First-principles data

Si₃Ge:As (P-4m2, [As] = 1.9×10²⁰ cm⁻³, 1.56% of Ge sites), ordered alloy, neutral dopants in a periodic supercell, undoped r2SCAN lattice parameters, without SOC | TASK on r²SCAN geometries (remark: not checked against measurements; the sampled k-points may miss some valleys) | height of the Fermi level above the conduction band bottom: 0.271 eV
Si-substituted InAs (F-43m, 3.7% Si occupancy on the In site, 6.6×10²⁰ cm⁻³), non-SOC calculation, ordered array of charge-neutral dopants, undoped r2SCAN+rVV10 cell parameters | LAK on r²SCAN geometries (remark: not checked against measurements; the band is ill-defined at some k-points; the Fermi level is uncertain; the sampled k-points may miss some valleys) | height of the Fermi level above the conduction band bottom: 1.263 eV
W-substituted InGaZnO₄ (R3m, 11.1% of the Zn sublattice, 1.4×10²¹ cm⁻³), Ga and Zn ordered into separate layers, periodic C_1h impurity centers in the neutral charge state, lattice vectors from r2SCAN before doping, SOC off | LAK on r²SCAN geometries (remark: not checked against measurements) | rigid-band Fermi level above the CBM of the pristine host at the same electron density: 1.848 eV | DOS(E_F) of the pristine host under equivalent rigid-band electron doping: 3.1e+21 per eV per cm³
Ta-substituted InGaZnO₄ (R3m, 25% of the Zn sublattice, 3.1×10²¹ cm⁻³), Ga and Zn ordered into separate layers, periodic C_1h impurity centers in the neutral charge state, lattice vectors from r2SCAN before doping, SOC off | TASK on r²SCAN geometries (remark: not checked against measurements; another form is close in energy, and other methods may prefer it; the band is ill-defined, so it's taken as rigid; the Fermi level is uncertain; dopant states pin the Fermi level, so the carrier count is an estimate) | height of the Fermi level above the conduction band bottom: 2.355 eV
Ge-doped GaN (P63mc, 6.25% of Ga sites substituted, 2.7×10²¹ cm⁻³), non-SOC calculation, ordered array of neutral impurities, host at its undoped r2SCAN lattice constants | HSE06 on r²SCAN geometries (remark: not checked against measurements) | rigid-band Fermi level above the CBM of the pristine host at the same electron density: 1.897 eV | DOS(E_F) of the pristine host under equivalent rigid-band electron doping: 3.6e+21 per eV per cm³
InAs (space group F-43m) doped with Te to 1.1×10²¹ cm⁻³ (6.25% substitution of As), non-SOC calculation, ordered array of charge-neutral dopants, undoped r2SCAN+rVV10 cell parameters | HSE06 on r²SCAN geometries (remark: not checked against measurements; the sampled k-points may miss some valleys) | height of the Fermi level above the conduction band bottom: 1.480 eV
GaAs (space group F-43m) doped with Se to 1.4×10²¹ cm⁻³ (6.25% substitution of As), non-SOC calculation, ordered array of neutral impurities, host at its undoped r2SCAN lattice constants | LAK on r²SCAN geometries (remark: not checked against measurements; the sampled k-points may miss some valleys) | Fermi level referenced to the CBM in the charged, jellium-compensated undoped cell with as many conduction electrons: 0.697 eV
Ge (Fd-3m) with As on 0.781% of the Ge sites (3.4×10²⁰ cm⁻³), periodic array of neutral dopants, at the undoped r2SCAN lattice, no spin-orbit coupling, conduction band edge taken at L | r²SCAN (remark: not checked against measurements) | rigid-band Fermi level above the CBM of the pristine host at the same electron density: 0.291 eV | DOS(E_F) of the pristine host under equivalent rigid-band electron doping: 1.9e+21 per eV per cm³
Sn-substituted InGaZnO₄ (R3m, 11.1% of the In sublattice, 1.4×10²¹ cm⁻³), host crystal with unmixed Ga and Zn layers at its undoped r2SCAN lattice constants, regularly spaced neutral dopants, without spin-orbit effects | LAK on r²SCAN geometries (remark: not checked against measurements) | Fermi level referenced to the CBM in the charged, jellium-compensated undoped cell with as many conduction electrons: 1.312 eV
SiC (polytype 3C, space group F-43m, dopant Bi, Si-site dopant occupancy 3.7%, concentration 1.8×10²¹ cm⁻³), non-SOC calculation, ordered array of neutral impurities, host at its undoped r2SCAN lattice constants | TASK on r²SCAN geometries (remark: not checked against measurements) | height of the Fermi level above the conduction band bottom: 0.742 eV
InGaZnO4 (R3m) with H on 6.25% of the O sites (3.1×10²¹ cm⁻³), crystal with Ga and Zn in separate layers, periodic array of neutral dopants, site beside 1 Ga and 3 Zn, at the undoped r2SCAN lattice, no spin-orbit coupling | TASK on r²SCAN geometries (remark: not checked against measurements) | rigid-band Fermi level above the CBM of the pristine host at the same electron density: 1.899 eV | DOS(E_F) of the pristine host under equivalent rigid-band electron doping: 3.3e+21 per eV per cm³
β-Ga₂O₃ (space group C2/m) doped with 1.6×10²¹ cm⁻³ Ce (4.17% substitution on the Ga sublattice), ordered neutral dopants, site CN = 6 (O neighbors), undoped-host lattice (r2SCAN), site sym. m, w/o SOC | LAK on r²SCAN geometries (remark: not checked against measurements; dopant states pin the Fermi level, so the carrier count is an estimate) | rigid-band Fermi level above the CBM of the pristine host at the same electron density: 0.364 eV | DOS(E_F) of the pristine host under equivalent rigid-band electron doping: 7.2e+20 per eV per cm³
P-substituted SiGe (F-43m, 0.926% P occupancy on the Si site, 2.2×10²⁰ cm⁻³), ordered alloy, neutral dopants in a periodic supercell, undoped r2SCAN lattice parameters, without SOC | TASK on r²SCAN geometries (remark: not checked against measurements) | Fermi level referenced to the CBM in the charged, jellium-compensated undoped cell with as many conduction electrons: 0.103 eV
ZnO (P63mc) with Hf on 2.08% of the Zn sites (8.8×10²⁰ cm⁻³), periodic array of neutral dopants, at the undoped r2SCAN lattice, no spin-orbit coupling | TASK on r²SCAN geometries (remark: not checked against measurements) | height of the Fermi level above the conduction band bottom: 1.392 eV
1.85 at.% Te-substituted Ge (Fd-3m, impurity density 8.1×10²⁰ cm⁻³), periodically repeated neutral dopants, lattice constants fixed at the undoped r2SCAN values, no SOC, L-point conduction band edge | TASK on r²SCAN geometries (remark: not checked against measurements; the sampled k-points may miss some valleys) | Fermi level referenced to the CBM in the charged, jellium-compensated undoped cell with as many conduction electrons: 0.586 eV
SiC (polytype 3C, space group F-43m, dopant As, C-site dopant occupancy 3.12%, concentration 1.5×10²¹ cm⁻³), non-SOC calculation, ordered array of neutral impurities, host at its undoped r2SCAN lattice constants | TASK on r²SCAN geometries (remark: not checked against measurements) | rigid-band Fermi level above the CBM of the pristine host at the same electron density: 0.688 eV | DOS(E_F) of the pristine host under equivalent rigid-band electron doping: 3.7e+21 per eV per cm³
β-Ga2O3 (C2/m) with Nb on 8.33% of the Ga sites (3.2×10²¹ cm⁻³), periodic array of neutral dopants, site beside 6 O, at the undoped r2SCAN lattice, site symmetry m, no spin-orbit coupling | LAK on r²SCAN geometries (remark: not checked against measurements; dopant states pin the Fermi level, so the carrier count is an estimate) | height of the Fermi level above the conduction band bottom: 0.472 eV
rhombohedral (R3m) InGaZnO₄ in which 6.25% of the In is replaced by Zr ([Zr] = 7.7×10²⁰ cm⁻³), host crystal with unmixed Ga and Zn layers at its undoped r2SCAN lattice constants, regularly spaced neutral dopants, without spin-orbit effects | r²SCAN (remark: not checked against measurements) | height of the Fermi level above the conduction band bottom: 0.976 eV
Ge-doped ZnO (P63mc, 2.78% of Zn sites substituted, 1.2×10²¹ cm⁻³), non-SOC calculation, ordered array of neutral impurities, host at its undoped r2SCAN lattice constants | TASK on r²SCAN geometries (remark: not checked against measurements; the Fermi level is uncertain) | height of the Fermi level above the conduction band bottom: 1.624 eV
InGaZnO4 (R3m) with Ta on 11.1% of the Ga sites (1.4×10²¹ cm⁻³), crystal with Ga and Zn in separate layers, periodic array of neutral dopants, at the undoped r2SCAN lattice, no spin-orbit coupling | r²SCAN (remark: not checked against measurements) | Fermi level referenced to the CBM in the charged, jellium-compensated undoped cell with as many conduction electrons: 1.888 eV
Sb-substituted SiGe (F-43m, 3.12% Sb occupancy on the Si site, 7.3×10²⁰ cm⁻³), ordered alloy, neutral dopants in a periodic supercell, undoped r2SCAN lattice parameters, without SOC | LAK on r²SCAN geometries (remark: not checked against measurements) | Fermi level referenced to the CBM in the charged, jellium-compensated undoped cell with as many conduction electrons: 0.226 eV
β-Ga₂O₃ (space group C2/m) doped with 1.6×10²¹ cm⁻³ Si (4.17% substitution on the Ga sublattice), ordered neutral dopants, site CN = 4 (O neighbors), undoped-host lattice (r2SCAN), site sym. m, w/o SOC | r²SCAN (remark: not checked against measurements) | height of the Fermi level above the conduction band bottom: 1.343 eV
P-substituted SiGe (F-43m, 3.7% P occupancy on the Ge site, 8.7×10²⁰ cm⁻³), ordered alloy, neutral dopants in a periodic supercell, undoped r2SCAN lattice parameters, without SOC | LAK on r²SCAN geometries (remark: not checked against measurements) | Fermi level referenced to the CBM in the charged, jellium-compensated undoped cell with as many conduction electrons: 0.252 eV
In2O3 (Ia-3) with Hf on 6.25% of the In sites (1.9×10²¹ cm⁻³), periodic array of neutral dopants, site beside 6 O, at the undoped r2SCAN lattice, site symmetry 2, no spin-orbit coupling | HSE06 on r²SCAN geometries (remark: not checked against measurements; another form is close in energy, and other methods may prefer it) | height of the Fermi level above the conduction band bottom: 1.670 eV
rhombohedral (R3m) InGaZnO₄ in which 6.25% of the Zn is replaced by Ti ([Ti] = 7.7×10²⁰ cm⁻³), host crystal with unmixed Ga and Zn layers at its undoped r2SCAN lattice constants, regularly spaced neutral dopants, without spin-orbit effects | r²SCAN (remark: not checked against measurements) | Fermi level referenced to the CBM in the charged, jellium-compensated undoped cell with as many conduction electrons: 1.423 eV
β-Ga₂O₃ (space group C2/m) doped with 1.6×10²¹ cm⁻³ Ta (4.17% substitution on the Ga sublattice), charge-neutral periodic doping, site bonded to 6 oxygen atoms, cell fixed to the undoped r2SCAN lattice, no spin-orbit interaction | HSE06 on r²SCAN geometries (remark: not checked against measurements) | rigid-band Fermi level above the CBM of the pristine host at the same electron density: 1.371 eV | DOS(E_F) of the pristine host under equivalent rigid-band electron doping: 2.2e+21 per eV per cm³
Sb-doped Ge (Fd-3m, 3.12 at.% substitutional Sb, 1.4×10²¹ cm⁻³), periodically repeated neutral dopants, lattice constants fixed at the undoped r2SCAN values, no SOC, L-point conduction band edge | TASK on r²SCAN geometries (remark: not checked against measurements) | rigid-band Fermi level above the CBM of the pristine host at the same electron density: 0.564 eV | DOS(E_F) of the pristine host under equivalent rigid-band electron doping: 6.5e+21 per eV per cm³
P6_3mc ZnO with a substitutional Zr_Zn concentration of 5.9×10²⁰ cm⁻³ (1.39% of Zn sites), non-SOC calculation, ordered array of neutral impurities, host at its undoped r2SCAN lattice constants | LAK on r²SCAN geometries (remark: not checked against measurements) | rigid-band Fermi level above the CBM of the pristine host at the same electron density: 1.181 eV | DOS(E_F) of the pristine host under equivalent rigid-band electron doping: 2e+21 per eV per cm³
InGaZnO4 (R3m) with Ce on 11.1% of the Ga sites (1.4×10²¹ cm⁻³), crystal with Ga and Zn in separate layers, periodic array of neutral dopants, at the undoped r2SCAN lattice, no spin-orbit coupling | LAK on r²SCAN geometries (remark: not checked against measurements; dopant states pin the Fermi level, so the carrier count is an estimate) | height of the Fermi level above the conduction band bottom: 0.545 eV
Si (Fd-3m) with Sb on 0.781% of the Si sites (3.9×10²⁰ cm⁻³), periodic array of neutral dopants, at the undoped r2SCAN lattice, no spin-orbit coupling | TASK on r²SCAN geometries (remark: not checked against measurements) | rigid-band Fermi level above the CBM of the pristine host at the same electron density: 0.168 eV | DOS(E_F) of the pristine host under equivalent rigid-band electron doping: 4e+21 per eV per cm³
1.0×10²¹ cm⁻³ P-doped SiC (polytype 4H, P63mc, Si-site dopant fraction 2.08%), ordered neutral k-site dopants, 4 C neighbors, undoped-host lattice (r2SCAN), site sym. 3m, w/o SOC | TASK on r²SCAN geometries (remark: not checked against measurements; another form is close in energy, and other methods may prefer it) | Fermi level referenced to the CBM in the charged, jellium-compensated undoped cell with as many conduction electrons: 0.382 eV
ZnO (P63mc) with Ti on 2.08% of the Zn sites (8.8×10²⁰ cm⁻³), periodic array of neutral dopants, at the undoped r2SCAN lattice, no spin-orbit coupling | r²SCAN (remark: not checked against measurements; the Fermi level is uncertain) | height of the Fermi level above the conduction band bottom: 1.422 eV